{"formula": "sinoite (Si2N2O)", "xc": "DFT-r2SCAN", "median photon energy hν for optical transitions [eV]": 11.68}
{"formula": "SrLaCuS3", "sg": "Cmcm, no. 63", "xc": "DFT-HSE06", "median photon energy hν for optical transitions [eV]": 6.899}
{"formula": "CuAlBr4", "sg": "C2, no. 5", "xc": "revM06", "median photon energy hν for optical transitions [eV]": 11.60}
{"formula": "cassiterite (SnO2)", "case": "O-site Ge (GeO), 6.25% Ge substitution", "xc": "DFT-r2SCAN", "median photon energy hν for optical transitions [eV]": 5.913}
{"formula": "Ba2Lu2CuAgS6", "sg": "Amm2", "xc": "DFT-HSE06", "median photon energy hν for optical transitions [eV]": 6.516}
{"formula": "Li4SrBi2", "sg": "C2/m, no. 12", "xc": "DFT-r2SCAN", "median photon energy hν for optical transitions [eV]": 3.500}
{"formula": "HfTi2GeO8", "sg": "Cmmm, no. 65", "xc": "DFT-PBEsol", "median photon energy hν for optical transitions [eV]": 6.301}
{"formula": "alpha-PbO2-type GeO2", "sg": "Pbcn, no. 60", "xc": "DFT-r2SCAN", "median photon energy hν for optical transitions [eV]": 11.34}
{"formula": "PdSiSe3", "sg": "C2/m", "xc": "DFT-HSE06", "median photon energy hν for optical transitions [eV]": 5.163}
{"formula": "Te3SeO8", "sg": "Pm, no. 6", "xc": "GW (G0W0@r2SCAN)", "median photon energy hν for optical transitions [eV]": 8.185}
{"formula": "Si4As3NO2", "sg": "P1, no. 1", "xc": "B3LYP", "median photon energy hν for optical transitions [eV]": 6.217}
{"formula": "Ca6Sn2NF", "sg": "Fm-3m, no. 225", "xc": "DFT-HSE06", "median photon energy hν for optical transitions [eV]": 2.986}
{"formula": "SnSeO5", "sg": "C2/c, no. 15", "xc": "DFT-PBEsol", "median photon energy hν for optical transitions [eV]": 7.944}
{"formula": "Ca4Cd2AsPSb2", "sg": "Cm, no. 8", "xc": "DFT-PBEsol", "median photon energy hν for optical transitions [eV]": 2.991, "mixing energy relative to Ca2CdAsSb and Ca2CdPSb in the Cmc21 structure [meV per atom]": 1.123}
{"formula": "Ca3V2O8", "sg": "R-3m, no. 166", "xc": "revTPSS", "median photon energy hν for optical transitions [eV]": 7.394}
{"formula": "Cd2TaNbO7", "sg": "Cm, no. 8", "xc": "DFT-r2SCAN", "median photon energy hν for optical transitions [eV]": 8.150, "mixing energy relative to Cd2Nb2O7 and Cd2Ta2O7 in the C2/m structure [meV per atom]": -0.158}
{"formula": "Ra2NaAg3Si2S8", "sg": "P2, no. 3", "xc": "DFT-HSE06", "median photon energy hν for optical transitions [eV]": 7.228}
{"formula": "Rb5CuO2Te", "sg": "P4/mmm, no. 123", "xc": "BEEF-vdW", "median photon energy hν for optical transitions [eV]": 4.912}
{"formula": "BaSrSn2F12", "sg": "R-3m, no. 166", "xc": "DFT-r2SCAN", "median photon energy hν for optical transitions [eV]": 14.14}
{"formula": "MgP4", "sg": "P2_1/c, no. 14", "xc": "DFT-r2SCAN", "median photon energy hν for optical transitions [eV]": 4.849}
{"formula": "La4Cu4S7O", "sg": "R3m, no. 160", "xc": "GW (G0W0@r2SCAN)", "median photon energy hν for optical transitions [eV]": 5.866}
{"formula": "AgLiCdSiSe2S2", "sg": "P1, no. 1", "xc": "DFT-r2SCAN", "median photon energy hν for optical transitions [eV]": 6.091, "mixing energy relative to AgLiCdSiS4 and AgLiCdSiSe4 in the I-4 structure [meV per atom]": 1.801}
{"formula": "SiO2", "sg": "Ibam, no. 72", "xc": "DFT-r2SCAN", "median photon energy hν for optical transitions [eV]": 14.17}
{"formula": "InGa4BAs6", "sg": "Pm", "xc": "PBEsol0", "median photon energy hν for optical transitions [eV]": 5.401}